Relaxed structures from a DFT study of interstitial H near the interface of Al2O3 on 4H-SiC(0001)

They can include metastable forms and reference structures, such as a clean host or a free molecule. Learned potentials proposed many of the starting structures, and made any amorphous part.

A periodic cell (Al100C150H9O162Si150, net moment 1 μB), relaxed in HSE06:
571
Lattice="10.6706 11.0892 0 -11.5242 11.0892 0 0.2194 0.2714 24.2736" pbc="T T T"
C -3.357 11.873 0.128
C 7.741 11.88 0.13
C -7.27 15.439 0.112
C -0.785 3.068 0.231
C -3.795 3.737 0.221
C -4.623 6.645 0.231
C 3.404 7.504 0.164
C 0.43 8.193 0.208
C -5.522 9.613 0.188
C 5.579 9.623 0.169
C -1.208 14.159 0.223
C -4.221 14.819 0.211
C 3.846 15.518 0.185
C -5.019 17.732 0.164
C -0.006 19.283 0.209
C 0.044 0.076 0.291
C -7.68 7.503 0.282
C -2.427 8.9 0.253
C -8.522 10.461 0.28
C 2.581 10.462 0.262
C -0.378 11.165 0.287
C -6.359 12.587 0.329
C 4.739 12.597 0.321
C -2.864 19.988 0.258
C 2.197 2.316 0.373
C 1.277 5.216 0.363
C -1.646 5.966 0.433
C 1.78 13.414 0.371
C 0.853 16.313 0.369
C -2.079 17.053 0.435
Si -2.503 2.511 0.801
Si -6.369 6.18 0.775
Si 1.7 6.992 0.85
Si -4.212 8.389 0.796
Si 6.871 8.383 0.781
Si -5.048 11.338 0.812
Si 6.05 11.346 0.809
Si -2.927 13.597 0.795
Si -5.922 14.34 0.842
Si 0.445 1.824 0.892
Si -3.376 5.438 0.91
Si -7.187 9.196 0.91
Si 3.921 9.178 0.875
Si -10.237 9.883 0.888
Si 0.868 9.884 0.881
Si -2.105 10.668 0.858
Si 8.988 10.668 0.859
Si 0.024 12.916 0.882
Si 5.171 14.349 0.851
Si -3.814 16.52 0.897
Si 1.264 18.092 0.87
Si 2.624 4.041 0.993
Si -1.191 7.688 0.989
Si -8.045 12.146 0.989
Si 3.055 12.145 0.982
Si 2.199 15.132 1.005
Si -1.626 18.775 0.992
Si -0.403 4.726 1.059
Si -0.829 15.817 1.056
H 4.718 6.229 1.875
C -2.506 2.512 2.732
C -6.369 6.216 2.711
C -4.197 8.429 2.716
C 6.89 8.423 2.713
C -5.062 11.375 2.73
C 6.035 11.375 2.727
C -2.932 13.601 2.727
C 0.482 1.792 2.784
C 2.616 4.02 2.846
C -3.372 5.462 2.794
C 1.754 6.953 2.767
C -1.221 7.697 2.844
C -7.215 9.195 2.783
C 3.886 9.182 2.763
C -10.192 9.914 2.78
C 0.911 9.913 2.774
C -2.081 10.657 2.756
C 9.014 10.657 2.757
C -8.06 12.139 2.833
C 3.038 12.136 2.826
C 0.057 12.882 2.777
C 5.168 14.349 2.755
C -5.931 14.357 2.754
C -3.808 16.55 2.79
C 1.314 18.047 2.777
C -1.654 18.785 2.847
C -0.385 4.731 2.889
C 2.183 15.104 2.85
C -0.814 15.82 2.887
C 4.734 6.223 2.96
Si -1.237 1.292 3.398
Si -2.108 4.225 3.437
Si -5.087 4.987 3.391
Si -2.943 7.195 3.409
Si -5.918 7.939 3.361
Si 5.187 7.971 3.423
Si -8.919 8.681 3.413
Si 2.184 8.678 3.409
Si -0.802 9.431 3.417
Si -3.787 10.152 3.379
Si 7.31 10.15 3.376
Si -6.761 10.901 3.417
Si 4.335 10.896 3.406
Si -9.776 11.636 3.422
Si 1.322 11.636 3.417
Si -1.662 12.382 3.394
Si -4.64 13.107 3.366
Si 6.458 13.107 3.368
Si -7.618 13.87 3.441
Si 3.479 13.868 3.435
Si -2.535 15.315 3.432
Si -5.491 16.057 3.448
Si 2.612 16.839 3.417
Si -3.376 18.282 3.41
Si -1.233 20.519 3.42
Si 0.905 3.499 3.462
Si 3.012 5.741 3.477
Si 0.057 6.47 3.458
Si 0.476 14.589 3.461
Si -0.375 17.558 3.463
C -1.232 1.293 5.297
C 0.909 3.5 5.338
C -2.094 4.237 5.321
C 0.055 6.466 5.335
C -2.943 7.203 5.3
C -5.924 7.941 5.27
C 5.176 7.957 5.314
C 2.187 8.677 5.307
C -0.801 9.432 5.304
C -3.791 10.154 5.279
C 7.307 10.153 5.279
C -6.775 10.899 5.302
C 4.321 10.897 5.296
C -9.769 11.636 5.309
C 1.328 11.636 5.305
C -1.659 12.383 5.294
C -4.647 13.111 5.276
C 6.451 13.11 5.276
C -7.626 13.862 5.325
C 3.471 13.859 5.317
C 0.481 14.59 5.336
C -2.522 15.328 5.319
C -5.499 16.069 5.329
C 5.589 16.078 5.288
C 2.613 16.824 5.309
C -0.374 17.554 5.337
C -3.374 18.291 5.305
C 1.757 19.768 5.306
C -1.23 20.52 5.307
C 3.026 5.73 5.351
Si 0.476 1.775 5.939
Si -0.381 4.736 5.945
Si -3.373 5.48 5.924
Si 4.747 6.224 5.945
Si -1.235 7.705 5.927
Si -4.223 8.435 5.917
Si 6.879 8.44 5.937
Si -7.203 9.172 5.922
Si 3.892 9.179 5.94
Si 0.907 9.911 5.932
Si -2.089 10.658 5.918
Si 9.008 10.657 5.92
Si -5.068 11.386 5.914
Si 6.028 11.385 5.912
Si -8.059 12.13 5.929
Si 3.038 12.13 5.923
Si 0.049 12.865 5.936
Si -2.949 13.605 5.927
Si 8.149 13.604 5.928
Si -5.914 14.346 5.938
Si 5.182 14.352 5.919
Si 2.19 15.095 5.937
Si -0.808 15.824 5.945
Si -3.794 16.568 5.941
Si 4.32 17.313 5.924
Si 1.333 18.047 5.946
Si -1.663 18.792 5.93
Si 0.479 20.999 5.933
Si 2.613 3.999 5.958
Si 1.754 6.961 5.963
C 0.481 1.775 7.822
C 2.615 3.998 7.837
C -0.379 4.736 7.827
C -3.362 5.487 7.804
C 4.748 6.224 7.829
C 1.757 6.953 7.842
C -1.233 7.707 7.804
C -4.226 8.436 7.804
C 6.875 8.437 7.819
C -7.208 9.174 7.816
C 3.886 9.178 7.83
C 0.91 9.904 7.816
C -2.091 10.659 7.802
C 9.006 10.659 7.805
C -5.078 11.384 7.799
C 6.019 11.383 7.798
C -8.06 12.132 7.811
C 3.038 12.132 7.807
C 0.054 12.864 7.819
C -2.953 13.607 7.815
C 8.145 13.606 7.815
C -5.912 14.354 7.82
C 5.186 14.357 7.805
C 2.19 15.091 7.821
C -0.806 15.824 7.826
C -3.785 16.576 7.818
C 4.322 17.313 7.812
C 1.333 18.038 7.828
C -1.659 18.796 7.806
C 0.483 20.992 7.816
Si -0.814 3.002 8.436
Si -1.658 5.988 8.443
Si -2.521 8.933 8.437
Si 8.58 8.933 8.444
Si -0.375 11.132 8.433
Si -3.384 11.878 8.438
Si 7.713 11.878 8.439
Si -6.348 12.626 8.43
Si 4.75 12.629 8.422
Si 1.766 13.365 8.445
Si -1.241 14.09 8.435
Si 3.902 15.585 8.437
Si -2.082 17.077 8.449
Si -0.801 22.22 8.434
Si 1.329 5.224 8.468
Si -4.638 6.71 8.452
Si 3.463 7.452 8.466
Si 0.472 8.18 8.457
Si -5.501 9.662 8.457
Si 5.596 9.664 8.465
Si -8.487 10.412 8.452
Si 2.608 10.416 8.458
Si -9.332 13.362 8.455
Si -4.21 14.866 8.462
Si 6.887 14.867 8.454
Si -7.196 15.583 8.45
Si 0.904 16.313 8.459
Si -5.063 17.799 8.464
Si 3.038 18.539 8.453
Si 0.048 19.266 8.451
C -0.827 2.988 10.314
C -1.641 6.006 10.313
C -4.632 6.706 10.335
C 0.481 8.167 10.349
C -2.526 8.941 10.313
C 8.573 8.941 10.319
C -0.37 11.119 10.315
C -3.408 11.873 10.333
C 7.689 11.873 10.335
C -6.348 12.641 10.299
C 4.75 12.643 10.294
C -1.254 14.076 10.313
C -7.195 15.579 10.341
C 3.903 15.579 10.33
C -2.066 17.094 10.318
C -5.058 17.795 10.346
C 3.028 18.534 10.349
C 0.056 19.254 10.343
C -0.797 22.207 10.316
C 1.327 5.207 10.372
C 3.455 7.447 10.36
C -5.513 9.655 10.361
C 5.584 9.657 10.368
C -8.488 10.427 10.356
C 2.608 10.43 10.361
C -9.326 13.37 10.362
C 1.772 13.372 10.354
C -4.2 14.89 10.375
C 6.898 14.891 10.368
C 0.902 16.296 10.363
Si 0.472 1.762 10.899
Si -0.412 4.728 10.94
Si 4.764 6.222 10.949
Si -2.1 10.659 10.903
Si 8.998 10.659 10.905
Si 0.047 12.853 10.896
Si -2.969 13.593 10.897
Si 8.127 13.595 10.895
Si -5.9 14.356 10.921
Si 5.198 14.359 10.914
Si 2.201 15.095 10.942
Si -0.836 15.816 10.938
Si 4.337 17.311 10.938
Si 0.48 20.972 10.949
Si 2.626 4.005 10.951
Si -3.312 5.549 11.031
Si 1.751 6.924 10.973
Si -1.242 7.728 10.959
Si -4.224 8.424 10.992
Si 6.875 8.424 10.999
Si -7.221 9.167 10.954
Si 3.875 9.171 10.961
Si 0.905 9.886 10.954
Si -5.122 11.383 10.977
Si 5.975 11.386 10.979
Si -8.034 12.156 10.961
Si 3.063 12.161 10.958
Si -3.735 16.636 11.037
Si 1.326 18.011 10.963
Si -1.666 18.816 10.961
H 0.493 1.715 12.374
H 4.733 6.194 12.439
H 0.072 12.807 12.371
H 4.308 17.284 12.429
O -0.529 4.664 12.521
O -2.022 10.74 12.536
O 9.075 10.741 12.537
O -0.948 15.748 12.519
O 2.786 4.023 12.631
O 1.836 6.88 12.635
O -1.352 7.907 12.611
O -4.187 8.292 12.589
O 6.912 8.29 12.596
O -7.346 9.259 12.605
O 3.749 9.266 12.613
O 0.887 9.689 12.597
O -5.35 11.43 12.606
O 5.745 11.438 12.608
O -7.887 12.251 12.637
O 3.209 12.258 12.634
O -3.088 13.529 12.558
O 8.01 13.535 12.557
O -5.906 14.285 12.593
O 5.194 14.289 12.586
O 2.36 15.113 12.622
O 1.409 17.965 12.626
O -1.776 18.994 12.612
O 0.461 20.773 12.591
O -3.102 5.722 12.658
O -3.52 16.805 12.664
Al -2.986 7.434 13.549
Al -6.854 10.831 13.47
Al 4.241 10.84 13.477
Al 3.608 14.011 13.546
Al -7.493 14.006 13.554
Al -3.409 18.522 13.554
Al -1.733 4.098 13.663
Al 2.016 8.498 13.675
Al -0.936 9.445 13.685
Al -1.964 12.138 13.745
Al 9.139 12.136 13.745
Al 6.484 13.459 13.748
Al -2.16 15.192 13.659
Al 1.582 19.582 13.667
Al -1.361 20.53 13.685
Al -4.615 13.458 13.752
Al 2.558 5.429 13.934
Al 2.125 16.514 13.926
O -0.767 2.616 14.131
O -1.197 13.707 14.132
O -0.63 11.123 14.411
O 10.476 11.121 14.406
O -3.352 3.779 14.582
O -2.4 8.912 14.612
O -8.381 10.143 14.592
O 2.721 10.146 14.604
O -3.569 12.122 14.599
O 7.532 12.124 14.597
O -6.379 13.056 14.636
O 4.718 13.055 14.63
O -3.779 14.867 14.581
O -2.826 19.999 14.612
O 3.937 4.402 14.728
O 2.88 7.093 14.729
O 3.511 15.493 14.719
O 2.446 18.177 14.72
O 0.48 8.797 14.777
O 0.049 19.87 14.77
Al -10.011 11.047 14.873
Al 1.079 11.037 14.877
O -9.503 12.76 14.882
O 1.586 12.751 14.89
O 1.27 4.552 14.953
O 0.841 15.636 14.953
O -1.752 16.315 15.045
Al 0.707 2.802 15.055
O -1.323 5.216 15.054
O -5.956 10.482 15.138
O 5.14 10.491 15.147
Al 0.276 13.885 15.057
O -3.46 6.825 15.234
O -3.891 17.915 15.238
Al -3.133 5.145 15.72
Al -3.563 16.233 15.714
Al -4.417 11.191 15.777
Al 6.685 11.196 15.777
Al 0.148 5.492 15.976
Al -0.284 16.577 15.973
Al -7.284 9.625 16.062
Al 3.818 9.625 16.078
Al -2.946 8.39 16.217
Al -6.784 12.47 16.241
Al 4.315 12.468 16.236
Al -3.38 19.481 16.217
Al -7.084 15.485 16.416
Al 4.015 15.488 16.406
Al 2.84 7.171 16.488
Al 2.409 18.259 16.476
O -0.138 2.4 16.632
O 0.971 6.901 16.612
Al 0.372 8.628 16.605
O -10.519 10.68 16.62
O 0.576 10.681 16.628
O -0.576 13.488 16.636
O 0.544 17.984 16.614
Al -0.055 19.713 16.594
O -6.574 8.017 16.82
O 4.522 8.015 16.847
O -8.795 8.888 16.842
O -5.299 15.469 16.757
O 5.8 15.473 16.753
O 2.306 8.893 16.856
O -3.735 10.022 16.892
O 7.371 10.027 16.887
O -5.126 12.478 16.892
O 5.973 12.483 16.889
O -7.635 11.128 17.02
O 3.469 11.131 17.038
O -7.478 13.866 17.132
O 3.618 13.87 17.116
O -1.822 19.558 17.143
O -1.395 8.465 17.154
O -2.208 5.082 17.317
O 3.25 5.538 17.264
O -2.639 16.16 17.306
O 2.824 16.63 17.255
Al 0.231 0.954 17.562
O 0.351 4.712 17.63
Al -0.2 12.044 17.564
O -0.083 15.799 17.63
Al -1.058 3.58 17.745
O -3.809 7.456 17.708
Al -4.68 14.044 17.695
Al 6.421 14.048 17.692
O -4.245 18.547 17.719
Al -1.492 14.666 17.75
Al -9.183 10.444 17.854
Al 1.91 10.452 17.865
O -2.999 13.724 18.093
O 8.103 13.732 18.081
Al -5.471 7.79 18.197
Al 5.615 7.787 18.242
Al -2.893 17.569 18.349
Al 1.882 5.168 18.414
Al -2.455 6.493 18.358
O -9.682 12.189 18.38
O 1.409 12.201 18.38
Al 1.45 16.265 18.404
O -1.446 11.235 18.544
O 9.65 11.24 18.535
O 0.58 9.072 18.621
Al -8.246 13.2 18.574
Al 2.845 13.215 18.558
O 0.151 20.159 18.623
Al -3.975 10.319 18.679
Al 7.134 10.328 18.671
O -5.553 9.487 18.887
O 5.551 9.51 18.876
Al -1.201 9.082 18.982
Al -1.628 20.152 18.963
O -0.465 2.625 19.224
O 2.373 3.552 19.203
O -0.896 13.716 19.235
O 1.947 14.653 19.192
O -8.4 9.988 19.343
O -1.283 7.253 19.426
O 2.691 10.022 19.364
Al -2.378 12.558 19.401
Al 8.723 12.564 19.392
O -5.369 14.554 19.36
O 5.741 14.565 19.359
O -1.698 18.323 19.396
O -5.737 6.469 19.513
O 6.947 11.918 19.541
O -6.918 12.27 19.465
O 4.174 12.311 19.46
O 5.36 6.48 19.569
O -2.913 9.311 19.613
O 8.198 9.319 19.604
Al 4.312 10.505 19.636
O -4.157 11.907 19.551
O 1.673 6.436 19.674
Al -6.793 10.465 19.674
O -3.385 16.596 19.749
O 1.272 17.524 19.677
O -2.963 5.526 19.766
Al 1.784 8.408 19.822
Al 1.35 19.51 19.838
Al -4.62 5.13 19.945
Al -5.051 16.217 19.941
Al 1.007 2.831 20.112
Al 0.586 13.931 20.108
Al -5.603 13.132 20.443
Al 5.49 13.155 20.452
O -7.725 8.124 20.617
O 3.392 8.134 20.576
Al -1.673 6.301 20.927
Al -2.078 17.375 20.901
O -0.904 9.711 20.958
O -10.018 12.444 21.04
O -1.317 20.794 20.971
Al -6.669 6.891 21.058
O 1.086 12.467 21.052
O 0.663 4.168 21.195
Al 4.416 6.921 21.183
O -1.914 12.256 21.205
O 9.198 12.273 21.2
O 0.263 15.268 21.195
Al 1.484 5.803 21.415
Al -2.587 9.194 21.413
Al 8.514 9.208 21.402
O -6.597 10.322 21.44
O 4.509 10.395 21.408
Al 1.083 16.902 21.424
O 1.35 9.107 21.487
Al -0.376 11.358 21.496
Al 10.719 11.356 21.499
O 0.939 20.176 21.524
O 3.363 5.443 21.589
O -7.137 13.606 21.594
O 3.993 13.657 21.61
O 2.997 16.564 21.608
O -0.078 6.847 21.734
O -2.823 7.406 21.716
O -0.494 17.933 21.722
O -3.21 18.506 21.663
O -4.655 5.157 21.783
O 5.785 8 21.803
O -4.329 13.43 21.792
O 6.778 13.445 21.79
O -5.027 16.242 21.761
O -5.374 7.879 21.86
O -1.857 4.704 22.023
Al -8.074 9.316 22.049
Al 3.011 9.408 21.957
O -3.839 10.362 21.973
O 7.287 10.408 21.96
O -2.263 15.785 22.01
Al -8.563 12.494 22.133
Al 2.558 12.551 22.129
Al -3.274 12.035 22.383
Al 7.846 12.065 22.384
Al -3.446 3.97 22.526
Al -0.004 8.534 22.523
Al -5.354 9.597 22.494
Al 5.76 9.674 22.463
Al -3.856 15.054 22.513
Al -4.619 17.917 22.491
Al -0.446 19.615 22.525
Al -4.216 6.791 22.576
Al -7.649 15.096 22.572
Al 3.515 15.162 22.626
Al -0.268 4.205 22.742
Al -0.677 15.303 22.737
O 2.753 10.983 23.036
O -7.568 8.049 23.146
O 3.429 8.13 23.051
O -1.74 9.143 23.129
O -8.344 10.941 23.054
O -0.048 11.424 23.148
O -2.182 20.226 23.133
O 2.565 2.775 23.185
O 1.209 5.252 23.228
O -11.143 11.436 23.152
O 2.181 13.914 23.192
O 0.798 16.354 23.229
H -6.168 12.863 23.509
H 4.935 12.866 23.501
H -1.374 6.283 23.619
H -1.812 17.372 23.62
Si 4.937 6.406 24.206
